Computed values

* NiTi₃, film, in (001) orientation,, thickness t ≈ 8 Å: r2SCAN electron work function 4.00 eV
* ordered HgS₀.₆Se₀.₄ in C2, monoclinic: r2SCAN (remark: doubtful: the k-points may have missed a band edge, or a crossing of bands) calculated energy gap between occupied and unoccupied states 0.016 eV